Computed values

## tetragonal Mo4BSi in P4/mcc, No. 124, (101) face, d_slab = 9.2 Å
optB88-vdW results
electronic density of states near the Fermi level (within about 0.2 eV): 0.619 states/eV per atom

## VRhAs, (100) film, about 12 Å thick, with P for the outermost As
DFT (r2SCAN) results
electronic density of states near the Fermi level (within about 0.2 eV): 0.687 states/eV per atom
spin polarization near the Fermi level: 26.19 %
maximum site-projected spin moment: 1.893 μB

## GaPt3, (101)-oriented film, ca. 9 Å thick, outermost platinum exchanged for cobalt
DFT (PBEsol) results
electronic density of states near the Fermi level (within about 0.2 eV): 1.029 states/eV per atom
spin polarization near the Fermi level: -56.50 %
maximum site-projected spin moment: 1.851 μB

## Sc5Pt4Zn in P4/mmm, (101) surface, 13.0 Å film
DFT (PBEsol) results
electronic density of states near the Fermi level (within about 0.2 eV): 0.705 states/eV per atom

## AgCu5Zn4 in P4/mmm, (101) surface, 11.4 Å film
r²SCAN+SOC results
remark: doubtful: the k-mesh, or the interpolation on it, may be too coarse
electronic density of states near the Fermi level (within about 0.2 eV): 0.245 states/eV per atom

## La5FeAg2 in Pbam, (100) surface, 9.1 Å film
DFT (PBEsol) results
electronic density of states near the Fermi level (within about 0.2 eV): 1.076 states/eV per atom

## orthorhombic GaInAg2Sr in Imm2, No. 44, (010) face, d_slab = 8.9 Å
DFT (PBEsol) results
remark: doubtful
electronic density of states near the Fermi level (within about 0.2 eV): 0.435 states/eV per atom

## Mg4IrRhGe2 in P-6m2
r²SCAN+SOC results
electronic density of states near the Fermi level (within about 0.2 eV): 0.284 states/eV per atom

## Ba2Cu3Se2O2 in I4/mmm, (100) surface, 8.0 Å film
DFT (r2SCAN) results
remark: doubtful
electronic density of states near the Fermi level (within about 0.2 eV): 0.239 states/eV per atom

## CsVS2 in C2/c, (100) surface, 10.2 Å film
DFT (r2SCAN) results
electronic density of states near the Fermi level (within about 0.2 eV): 0.283 states/eV per atom
maximum site-projected spin moment: 1.090 μB

## monoclinic SnAu9 in C2/m, No. 12, (100) face, d_slab = 4.7 Å
DFT (PBEsol) results
electronic density of states near the Fermi level (within about 0.2 eV): 0.285 states/eV per atom

## NiAgAl3 in R3m, (11-20) surface, 4.2 Å film
BEEF-vdW results
remark: doubtful: the cells may differ in a second way, such as a distortion that only some of them made, so their differences needn't come from the stated change
electronic density of states near the Fermi level (within about 0.2 eV): 0.739 states/eV per atom